SnGe6Si (space group I-4, #82) | PBEsol | lowest zone-center optical phonon frequency (negative if imaginary) 67.13 cm-1
SnSe (space group Fmm2), at 4 GPa | r²SCAN+rVV10 | lowest zone-center optical phonon frequency (negative if imaginary) 41.57 cm-1
beryllium copper gallium sulfide (BeCuGaS3) (space group Cm, #8) | revPBE0+SOC | lowest zone-center optical phonon frequency (negative if imaginary) 88.95 cm-1
intermetallic Ba2Au3Ga (space group Pmm2, #25) | HSE06 | lowest zone-center optical phonon frequency (negative if imaginary) 48.75 cm-1
CdGeP2 (space group I-42d, #122), on the lattice of CdGeAs2 | PET-MAD-S 1.6 (machine-learned potential) | lowest zone-center optical phonon frequency (negative if imaginary) 71.66 cm-1
intermetallic CoCuTi2 (space group Imm2, #44) | PBEsol | lowest zone-center optical phonon frequency (negative if imaginary) 102.8 cm-1
intermetallic Nb2MoAu (space group P4/mmm, #123) | PET-OMAD-S (machine-learned potential) | lowest zone-center optical phonon frequency (negative if imaginary) 118.9 cm-1
KScTe2 (space group P63/mmc) | r2SCAN | lowest zone-center optical phonon frequency (negative if imaginary) 31.58 cm-1 | relative permittivity εr (electronic contribution, averaged over directions) 7.033 | direction-averaged n(0) 2.652
CTi2 (space group P-3m1, #164) | GFN1-xTB (tight binding) | lowest zone-center optical phonon frequency (negative if imaginary) 206.3 cm-1
Pt8B3C (space group P422, #89), on the lattice of Fe8B3C | r2SCAN | lowest zone-center optical phonon frequency (negative if imaginary) -161.6 cm-1
intermetallic Zr2AuAg (space group P4mm, #99) | PBEsol | lowest zone-center optical phonon frequency (negative if imaginary) 109.3 cm-1 | phonon contribution to the basal-plane electrical resistivity at room temperature 14.28 μΩ-cm | phonon-limited electrical resistivity ρc at room temperature 16.21 μΩ-cm | e-ph coupling constant 0.253 | average distance an electron travels between collisions at room temperature 9.493 nm
Sr2Mn3As2O2 (space group I-4m2), on the lattice of Ba2Mn3As2O2 | r2SCAN | lowest zone-center optical phonon frequency (negative if imaginary) 56.37 cm-1
GaAl4P5 (space group I-4m2) | GFN1-xTB (tight binding) | lowest zone-center optical phonon frequency (negative if imaginary) 79.90 cm-1
CuIn3Sb2S2 (space group P-4m2, #115) | SevenNet-l3i5 (machine-learned potential) | lowest zone-center optical phonon frequency (negative if imaginary) 34.28 cm-1
cadmium cobalt oxide (CdCo3O4) (space group R-3m, #166) | PBEsol (remark: not the ground state) | lowest zone-center optical phonon frequency (negative if imaginary) 66.56 cm-1
intermetallic Lu10CuAu (space group I4/mmm, #139), +2.4% uniaxial strain along [001] | r2SCAN | lowest zone-center optical phonon frequency (negative if imaginary) 36.35 cm-1
Au3Ag (space group Pmm2) | EAM (force field) | lowest zone-center optical phonon frequency (negative if imaginary) 51.06 cm-1
barium magnesium oxide (BaMgO2) (space group P3121, #152) | HSE06 | lowest zone-center optical phonon frequency (negative if imaginary) 81.75 cm-1
Sn2Ge5Si (space group P3m1, #156), +3% uniaxial strain along [0001], other dimensions held | PBEsol | lowest zone-center optical phonon frequency (negative if imaginary) 41.47 cm-1
alpha-Ti (space group P63/mmc, #194), +0.5% uniaxial strain along [11-20] | MACE-MPA-0 (machine-learned potential) | lowest zone-center optical phonon frequency (negative if imaginary) 109.8 cm-1
In2PAs (space group P3m1, #156) | PET-OMat-S (machine-learned potential) | lowest zone-center optical phonon frequency (negative if imaginary) 29.03 cm-1
magnesium zinc lead arsenide (MgZnPb2As4) (space group I-4, #82), -1.2% uniaxial strain along [100] | PET-OMat-S (machine-learned potential) | lowest zone-center optical phonon frequency (negative if imaginary) 44.70 cm-1
BeHg3S2Te2 (space group R3m, #160) | PET-OMat-S (machine-learned potential) | lowest zone-center optical phonon frequency (negative if imaginary) 14.06 cm-1
intermetallic Ca3Pd2Au (space group P4/mmm, #123) | PBEsol | lowest zone-center optical phonon frequency (negative if imaginary) 57.06 cm-1